Q: What does HSE06 band edges on the r2SCAN+rVV10 line-up give for (001)-oriented polar orthorhombic Hf0.5Zr0.5O2 (space group Pca2_1) between short-circuited (110)-oriented tungsten electrodes (8 cation planes thick, ordered alloy, bcc W strained to fit the film, abrupt single-domain model, polarization counted from cubic fluorite, with 1/2 O removed for each outermost cation at its top interface, polarized toward the top interface) (remark: this method missed its lab check)?
A: The electron SBH at the interface on the tail side of the polarization vector is 1.95 eV, the electron barrier Φe at the interface with positive bound polarization charge is 1.49 eV, the p-type SBH (polarization away from the interface) is 3.82 eV and the hole SBH at the interface on the head side of the polarization vector is 4.29 eV.

Task: estimate the HSE06 band edges on the r2SCAN+rVV10 line-up result for a shorted MIM capacitor with a wurtzite ZnO(0001) dielectric and Pd(111) electrodes (8-cation-layer film, fcc Pd electrodes strained to the film's lattice, monodomain, sharp interfaces) (remark: this method missed its lab check; sensitive to spin; a band edge is near the Fermi level in r2SCAN+rVV10, so carriers may spill into the film).
Answer: electron SBH at the interface on the tail side of the polarization vector 0.60 eV, electron barrier Φe at the interface with positive bound polarization charge 0.72 eV, p-type SBH (polarization away from the interface) 1.95 eV and hole SBH at the interface on the head side of the polarization vector 1.83 eV

Task: estimate the LDA on r2SCAN+rVV10 geometries result for a shorted capacitor of wurtzite Al0.67Sc0.33N (0001) between N-ended ZrN(111) electrodes (8 cation planes thick, ordered alloy with zigzag chains of the rarer cation, rock-salt ZrN strained to fit the film, abrupt single-domain model) (remark: the same calculation in HSE06 missed its lab check; an electrode reconstructed).
Answer: electron SBH at the interface on the tail side of the polarization vector 1.74 eV, electron barrier Φe at the interface with positive bound polarization charge 1.04 eV, p-type SBH (polarization away from the interface) 0.86 eV and hole SBH at the interface on the head side of the polarization vector 1.56 eV

Task: estimate the RPBE on r2SCAN+rVV10 geometries result for a tetragonal P4mm KNbO3(001) slab between two Co-terminated CoAl(001) contacts held at the same potential (thickness 17 cation planes, terminated by NbO2, CoAl in the CsCl structure strained to match the ferroelectric, abrupt junctions, single-domain state) (remark: the same calculation in HSE06 missed its lab check; sensitive to the k-mesh; carriers spilled into the film in r2SCAN+rVV10, so barriers and fields reflect a pinned band edge, not the interface).
Answer: electron SBH at the interface on the tail side of the polarization vector 0.37 eV, electron barrier Φe at the interface with positive bound polarization charge -0.37 eV, p-type SBH (polarization away from the interface) 1.27 eV and hole SBH at the interface on the head side of the polarization vector 2.01 eV

Task: estimate the PBEsol with a finer k-mesh on r2SCAN+rVV10 geometries result for a shorted thin-film capacitor of wurtzite-structured Al0.75Y0.25N(0001) with Si-terminated NiSi2(111) as top and bottom electrodes (8 cation planes thick, ordered alloy with zigzag chains of the rarer cation, fluorite-type NiSi2 strained to fit the film, abrupt single-domain model) (remark: the same calculation in HSE06 missed its lab check).
Answer: electron SBH at the interface on the tail side of the polarization vector 1.15 eV, electron barrier Φe at the interface with positive bound polarization charge 0.85 eV, p-type SBH (polarization away from the interface) 1.56 eV and hole SBH at the interface on the head side of the polarization vector 1.86 eV

Q: What does TASK on r2SCAN+rVV10 geometries give for a shorted MIM capacitor with a wurtzite AlN(0001) dielectric and Nb(110) electrodes (tFE = 8 cation layers, Nb (bcc) strained to the FE, abrupt interfaces, single domain) (remark: the same calculation in HSE06 missed its lab check)?
A: The electron SBH at the interface on the tail side of the polarization vector is 2.88 eV, the electron barrier Φe at the interface with positive bound polarization charge is 3.51 eV, the p-type SBH (polarization away from the interface) is 3.15 eV and the hole SBH at the interface on the head side of the polarization vector is 2.51 eV.

Task: estimate the RPBE on r2SCAN+rVV10 geometries result for a wurtzite-structured ZnO(0001) thin film with ruthenium (0001) top and bottom electrodes shorted together (8 cation planes thick, hcp Ru strained to fit the film, abrupt single-domain model) (remark: the same calculation in HSE06 missed its lab check; carriers spilled into the film in r2SCAN+rVV10, so barriers and fields reflect a pinned band edge, not the interface).
Answer: electron SBH at the interface on the tail side of the polarization vector -0.78 eV, electron barrier Φe at the interface with positive bound polarization charge 0.18 eV, p-type SBH (polarization away from the interface) 1.69 eV and hole SBH at the interface on the head side of the polarization vector 0.73 eV

Task: estimate the LDA on r2SCAN+rVV10 geometries result for a shorted thin-film capacitor of wurtzite-structured AlN(0001) with Si-terminated NiSi2(001) as top and bottom electrodes (8 cation layers thick, fluorite-structure NiSi2 strained to match the film, single domain with abrupt interfaces) (remark: the same calculation in HSE06 missed its lab check; an electrode reconstructed).
Answer: electron SBH at the interface on the tail side of the polarization vector 1.26 eV, electron barrier Φe at the interface with positive bound polarization charge 1.91 eV, p-type SBH (polarization away from the interface) 3.08 eV and hole SBH at the interface on the head side of the polarization vector 2.43 eV